Simulation summary

formula  symmetry  method  remark  energy of formation [eV per atom]
Y<sub>2</sub>AlC  R-3m  DFT-PBEsol  -  -0.28
BaSrZnAs<sub>2</sub>  Cmc2<sub>1</sub>  DFT-PBEsol  -  -0.98
Ba<sub>2</sub>CuZnAl<sub>2</sub>  P-6m2  TM  doubtful: it includes the strain energy of another functional's geometry  0.01
CrAu<sub>2</sub>  P6<sub>3</sub>/mmc  SevenNet-l3i5 (machine-learned potential)  not the ground state; doubtful: it relaxed to a cell whose proportions differ from the given one's by over 8%  0.18
Y<sub>4</sub>C<sub>3</sub>  I-43d  SevenNet-l3i5 (machine-learned potential)  -  -0.28
trigonal Hg3SSeTe  P3m1  PET-OMat-S (machine-learned potential)  -  -0.14
InPO<sub>2</sub>  R-3m  hybrid DFT (HSE06)  -  -0.81
SrAgLiGe<sub>2</sub>  I-4m2  PET-OMat-S (machine-learned potential)  -  -0.44
Ba2HfZrN4  I-4  SCAN  -  -1.47
BaSrPb<sub>2</sub>O<sub>6</sub>  Imm2  PBEsol+D3(BJ)  -  -1.98
Mg<sub>2</sub>Ga<sub>2</sub>S<sub>2</sub>Se<sub>3</sub>  P-3m1  r2SCAN+D3(BJ)-ATM  -  -1.17
Cu2In4BiSbTe4  C222  PET-MAD-S 1.6 (machine-learned potential)  -  -0.29